DFT results

Within HSE12s, NbMoF6 (space group Fm-3m) is found to have a largest atomic spin magnetic moment of 2.575 μ_B.